First-principles data

- LaMgSn6 in P4/mmm: r²SCAN volume-normalized absorption cross section of a small nanosphere in water (400–700 nm) 10 μm²/μm³, volume-normalized absorption cross section of a small nanosphere in water (700–1350 nm) 2.3 μm²/μm³
- cubic UCo4Sn in F-43m, cubic: r²SCAN calculated Eg 0.00 eV
- hexagonal BaAg6Se4 in P-6m2, hexagonal: r²SCAN average Bader charge of Ag 0.30 e, average Bader charge of Ba 1.40 e, average Bader charge of Se -0.80 e
- tetragonal Co2NiGa4 in I4/mmm, tetragonal: r²SCAN largest magnetic moment from the spin density integrated over an atomic sphere 0.78 Bohr magnetons, energy of the lowest competing magnetic order relative to the lowest altermagnetic order -22 meV per magnetic atom
- tetragonal Mn2CoAu in P4/mmm, tetragonal: r²SCAN E_f -0.26 eV per atom
- Rh2CuGe in Fm-3m: r²SCAN K0 226 GPa
- La4Co2Rh in I-42d: r²SCAN unscreened free-electron (Drude) plasma energy 1.90 eV, lowest plasmon frequency 10.48 eV, plasmonic quality factor −ε1/ε2 at 633 nm 0.22, solar absorptance αs (opaque) 38 %, daylight transmission at 10 nm thickness 18 %, width of the photon-energy range with hyperbolic dispersion 0.00 eV
- L12 uranium trialuminide: r²SCAN CIELAB lightness L* 77, CIE a* 3, CIELAB b* -5, CIELAB chroma C* 6
- monoclinic SrBe2H6 in C2/m, monoclinic: r²SCAN formation energy relative to the convex hull 41 meV per atom, cohesive energy (E_coh) 2.93 eV per atom, volumetric mass density 2.16 g/cc
- SrPd2SnSi in P4/nmm: HSE06 calculated Eg 0.00 eV
- orthorhombic Bi3AlO6 in Cmc21, orthorhombic: r²SCAN electric field gradient Vzz at Al -2.75 ×10²¹ V/m², η of the EFG at Al 0.60, magnitude of the Al quadrupole coupling constant 9.75 MHz, highest Al NQR frequency 2.76 MHz
- AlSn4Sb5 in R3m: r2SCAN+rVV10 shifted to the HSE06 gap long-wavelength limit of the optical refractive index n∞ 3.61, ε∞ 13.0, index of refraction n for 589 nm light 3.96, zero-frequency electronic birefringence Δn(0) 0.119, optical birefringence at 589 nm 0.232, absorption threshold for vertical transitions at α = 1 μm⁻¹ 1.17 eV
- orthorhombic Ca2Pd2Al in Immm, orthorhombic: r²SCAN Pd 4d orbital occupancy per atom 9.5, occupied Pd 4d band centre relative to EF -3.34 eV, Al 3p orbital occupancy per atom 2.6, occupied Al 3p band centre relative to EF -2.50 eV
- tetragonal Cs2MoBr2F4 in I4/mmm, tetragonal: r2SCAN+U+rVV10 shifted to the HSE06 gap real part of the refractive index at 589 nm with the electric field perpendicular to c 1.71, refractive index at 589 nm for light polarized along c 1.91
- monoclinic Pt3AuB in C2/m, monoclinic: r²SCAN (remark: metallic, and in good metals electrons carry most of the heat) B/G ratio 4.77, longitudinal sound velocity 3.92 km s⁻¹, shear sound velocity 1.59 km s⁻¹, Debye velocity 1.80 km s⁻¹, Debye temperature θD 219 K, κL,min 0.66 W m⁻¹ K⁻¹
- tetragonal La8InBi5 in I-4, tetragonal: r2SCAN+rVV10 K0 52 GPa